Simulation summary

Calculations on the (112) surface of Ba4Bi2Te [I-42d] with r2SCAN+rVV10 yield a surface formation energy of 0.59 J/m^2.
With DFT-r2SCAN, we obtain for the (211) surface plane of CaTiN2 (calcium titanium nitride) [I-42d] (remark: may be polar) a surface formation energy of 1.83 J/m^2.
With DFT-r2SCAN, we obtain for the (11-20) surface plane of Co2Sn3Te3 (cobalt tin telluride) [R-3] (NSP calculation) (remark: may be polar) a surface formation energy of 0.81 J/m^2.
Calculations on the (001) surface of ScGeO [P4/nmm] with DFT-PBEsol yield a surface formation energy of 1.19 J/m^2.
With DFT-r2SCAN, we obtain for the (110) surface of ZnSi2PN5 [Cmc21] a surface formation energy of 1.94 J/m^2.
With DFT-r2SCAN, we obtain for the (130) surface plane of Nb3GaC (niobium gallium carbide) [Cmcm] a surface formation energy of 2.18 J/m^2.
With DFT-r2SCAN, we obtain for the (10-14) surface of Li5Ag4GeSb2 [P3m1] a surface formation energy of 0.65 J/m^2.
With DFT-r2SCAN, we obtain for the (013) surface plane of intermetallic CaRhIr [Imma] a surface formation energy of 1.69 J/m^2.
Calculations on the (210) surface of CaLaNiN2 [Pnma] with DFT-r2SCAN yield a surface formation energy of 0.73 J/m^2.
Calculations on the (001) surface of Sr2CdBiAs [Cmc21] with r2SCAN+rVV10 (remark: may be polar) yield a surface formation energy of 0.66 J/m^2.
Calculations on the (10-10) surface plane of potassium fluoride (KF) [P63/mmc] with DFT-r2SCAN yield a surface formation energy of 0.33 J/m^2.
With DFT-PBEsol, we obtain for the (010) surface plane of Cs2Bi2V2WO12 [C2/c] a surface formation energy of 0.27 J/m^2.
With r2SCAN+rVV10, we obtain for the (010) surface plane of aluminium antimonide (AlSb) [Cm] a surface formation energy of 0.69 J/m^2.
Calculations on the (0001) surface plane of tristrontium aluminate (Sr3Al2O6) [R3c] with DFT-r2SCAN (remark: perhaps lowered by a distortion) yield a surface formation energy of 1.21 J/m^2.
With DFT-r2SCAN, we obtain for the (001) surface plane of Au2InSb (gold indium antimonide) [Pm] a surface formation energy of 0.45 J/m^2.
Calculations on the (210) surface of Th10Sn3O26 [P2/c] with DFT-r2SCAN yield a surface formation energy of 1.88 J/m^2.
With DFT-r2SCAN, we obtain for the (100) surface plane of intermetallic Ta2NbRu3 [Pmma] a surface formation energy of 2.24 J/m^2.
With DFT-r2SCAN, we obtain for the (011) surface plane of HfSnO4 (hafnium tin oxide) [P21/c] a surface formation energy of 1.55 J/m^2.
With r2SCAN+rVV10, we obtain for the (010) surface of Li2GeAs2 [Fdd2] a surface formation energy of 0.63 J/m^2.
Calculations on the (101) surface plane of ordered CuBTe0.25Se1.75 [P2] with DFT-r2SCAN yield a surface formation energy of 0.52 J/m^2.
Calculations on the (001) surface plane of Cs2Te2S [P21] with r2SCAN+rVV10 yield a surface formation energy of 0.23 J/m^2.
Calculations on the (110) surface plane of Tl2Sb2O(PO4)2 [Cm] with DFT-r2SCAN yield a surface formation energy of 0.10 J/m^2.
Calculations on the (011) surface of Rh2PdSi [Pnma] with DFT-r2SCAN yield a surface formation energy of 1.87 J/m^2.
With DFT-r2SCAN, we obtain for the (110) surface plane of Zr2CoNiGeSb [I212121] (NSP calculation) (remark: may be polar) a surface formation energy of 1.98 J/m^2.
With r2SCAN+D4, we obtain for the (001) surface plane of TiV6O17 (titanium vanadium oxide) [C2/m] a surface formation energy of 0.08 J/m^2.
Calculations on the (0001) surface plane of SbSiTe3 [R-3] with r2SCAN+D4 yield a surface formation energy of 0.12 J/m^2.
With r2SCAN+rVV10, we obtain for the (010) surface of (C2H6)(CH4)(HCl)2(PBrF2) [P1] a surface formation energy of 0.07 J/m^2.
With DFT-r2SCAN, we obtain for the (111) surface of Nd3WCr2B12 [Cmmm] a surface formation energy of 2.58 J/m^2.
With r2SCAN+rVV10, we obtain for the (-111) surface plane of Cs2TlSb7 (cesium thallium antimonide) [P-1] (remark: perhaps lowered by a distortion) a surface formation energy of 0.15 J/m^2.
Calculations on the (101) surface plane of intermetallic CaCo2Ni2 [I4/mmm] with DFT-r2SCAN yield a surface formation energy of 1.40 J/m^2.
With DFT-r2SCAN, we obtain for the (10-12) surface plane of ScHfTiN3 (scandium hafnium titanium nitride) [P3m1] a surface formation energy of 1.54 J/m^2.
Calculations on the (0001) surface plane of KGa5SnP6 (potassium gallium tin phosphide) [R3m] with DFT-r2SCAN (remark: may be polar) yield a surface formation energy of 0.61 J/m^2.